First-principles data

According to DFT-r2SCAN, MgAg₃Sn₂ in #63 has a g(EF) of 0.32 per eV per atom.

According to DFT-r2SCAN, Zr₃Fe₃GaGe₂ in #189 has a Vzz at the Ga nucleus of 0.35 ×10²¹ V/m², a gallium electric field gradient (EFG) asymmetry parameter of 0.87, a magnitude of e²qQ/h at the Ga site of 1.45 MHz, a highest-frequency Ga NQR line of 0.810 MHz, a Vzz at the Ge nucleus of -1.99 ×10²¹ V/m² and a germanium electric field gradient (EFG) asymmetry parameter of 0.82.

At the DFT-r2SCAN level, Cs₂NaCo(CN)₆ in #14 shows a hull distance of 27 meV per atom, an E_coh of 5.35 eV/atom and a density of 2.70 g/cm^3.

According to DFT-r2SCAN, Er₄Si₂O₇S₃ in #141 has an electron DOS mass mde of 1.4 m₀, an effective conduction band density of states (300 K) of 4.1e+19 cm^-3, a ΔE to next CB of 0.22 eV, a hole effective mass of 1.8 m₀, a hole density-of-states effective mass of 1.4 m₀ and a valence-band effective DOS at 300 K of 4.4e+19 cm^-3.

At the r²SCAN+rVV10 level, C₄H₁₂N₆O₄S₂ in #15 shows an avg. Bader vol. (C) of 7.1 Å^3, an avg. Bader vol. (H) of 2.0 Å^3, an avg. Bader vol. (O) of 19.0 Å^3, an avg. Bader vol. (N) of 14.0 Å^3 and an avg. Bader vol. (S) of 25.2 Å^3.

At the r²SCAN + spin-orbit coupling level, C₁₀H₇N₃ in #2 shows a spin-orbit-induced spin splitting in the valence band of 0.00 meV, a VB spin-splitting coefficient α of 0.00 eV Å, a spin splitting of the conduction band of 0.00 meV and a spin-splitting coefficient αCB of 0.00 eV Å.

At the r²SCAN+rVV10 level, Cd₅PoS₄ in #119 shows a hull distance of 35 meV per atom, an E_coh of 2.79 eV/atom, a density of 5.48 g/cm^3 and a formation energy per atom including spin-orbit coupling of -0.637 eV/atom.

At the r²SCAN+rVV10 level, PbInBrF₂ in #11 shows a volume of 24.3 Å3/atom.

At the r²SCAN+U+rVV10 level, Cs3Mn2I8 in R-3m shows an avg. Bader vol. (Cs) of 41.8 Å^3, an avg. Bader vol. (Mn) of 15.7 Å^3 and an avg. Bader vol. (I) of 55.1 Å^3.

At the DFT-r2SCAN level, NiPd₃Au₄ in #139 shows a resistivity–mean free path product along the worst axis of 18.5 ×10⁻¹⁶ Ω m².

At the DFT-r2SCAN level, Sc₄GaGeC₂ in #187 shows a Sc 3d PDOS at EF (states/eV/Sc atom) of 0.19, a Ga 4s PDOS at EF (states/eV/Ga atom) of 0.051, a Ga 4p PDOS at EF (states/eV/Ga atom) of 0.57, a Ge 4s PDOS at EF (states/eV/Ge atom) of 0.025, a Ge 4p PDOS at EF (states/eV/Ge atom) of 0.32 and a C 2p PDOS at EF (states/eV/C atom) of 0.023.

According to DFT-r2SCAN, SrPdIn₃ in #107 has a resistivity–mean free path product along the worst axis of 16.3 ×10⁻¹⁶ Ω m².

According to DFT-HSE06, ZnTlSb in #62 has a calculated energy gap of 0.36 eV.

At the DFT-r2SCAN level, wurtzite-stannite Cu₂ZnSiS₄ shows an average Bader charge of Cu of 0.54 e, an average Bader charge of Zn of 0.97 e, an average Bader charge of Si of 2.63 e and an average Bader charge of S of -1.17 e.

According to DFT-r2SCAN, Pt₂AgB₂ in #139 has a heat of formation of -0.11 eV/atom.

According to DFT-r2SCAN, MgNiRh₂C in #123 has an avg. Bader vol. (Mg) of 5.4 Å^3, an avg. Bader vol. (Ni) of 12.3 Å^3, an avg. Bader vol. (Rh) of 18.2 Å^3 and an avg. Bader vol. (C) of 7.5 Å^3.

At the DFT-r2SCAN level, Na₃PaPu₂N₆ in #12 shows a separation of the two highest valence bands in the VBM spin channel of 0.00 eV.

At the DFT-r2SCAN level, SrCaFeSnO6 in F-43m shows a TC of 358 K, a mean-field estimate of the ordering temperature of 470 K, a Weiss constant θ of 470 K and a magnon energy bandwidth of 90 meV.

According to r²SCAN+U, BaVSi2O7 in Cmcm has a mean-field estimate of the ordering temperature of 6.2 K, a Weiss constant θ of -6.0 K, a magnon energy bandwidth of 3.2 meV and a maximum magnon velocity of 2.5 km/s. Experiment gives BaVSi2O7 (tetragonal, I4/m) a Curie-Weiss temperature of -9.2 K (high-temperature fit with temperature-independent term, measured at 0.1 T, magnetic susceptibility).

At the DFT-r2SCAN level, Hf₃ZrFe₄ in #123 shows a heat of formation of -0.10 eV/atom.

According to DFT-r2SCAN, PaTaO₅ in #15 has an effective electron mass in the c direction of 0.70 m₀ and an electron effective mass along [010] of 0.78 m₀.

According to DFT-r2SCAN, In₃Sn in #139 has an avg. Bader vol. (In) of 25.9 Å^3 and an avg. Bader vol. (Sn) of 28.8 Å^3.

According to DFT-r2SCAN, SrNiPdSi₂ in #119 has a Vzz at the Sr nucleus of -1.83 ×10²¹ V/m², a strontium electric field gradient (EFG) asymmetry parameter of 0.00, a magnitude of e²qQ/h at the Sr site of 13.5 MHz, a highest-frequency Sr NQR line of 2.24 MHz, a Vzz at the Ni nucleus of -0.44 ×10²¹ V/m² and a nickel electric field gradient (EFG) asymmetry parameter of 0.00.

At the r²SCAN+rVV10 level, TaCl4 in C2/m shows an electron effective mass me* at 16° from the (001) normal of 1.7 m₀, an electron effective mass along [010] of 2.2 m₀ and a me* at 16° from a of 6.5 m₀.